First-principles data

Q: What does r2SCAN+U give for orthorhombic perovskite CoCaO3?
A: The volume per atom is 10.8 Å3/atom.

Q: What does r2SCAN+rVV10 give for the (100) surface of NH4AsO2 [P21/c] (ending in H over NH2O, from the bulk band edges)?
A: The conduction band minimum below the vacuum level is 1.23 eV.

Task: estimate the DFT (r2SCAN) result for the barium metatitanate(10-11) surface [P63/mmc, hexagonal] (top layer O (out of BaO3), then Ba and, on the other side, top layer BaO2 (out of BaO3), then Ba).
Answer: surface energy γ̄ (mean of top and bottom surfaces) 0.97 J/m2 and mean tensile surface stress averaged over in-plane directions 0.0 N/m

Q: What does DFT (r2SCAN) give for the Sc3SiSe2(10-1) surface [C2/c, monoclinic] (top layer Sc, then ScSiSe2)?
A: The surface energy γ is 0.68 J/m2.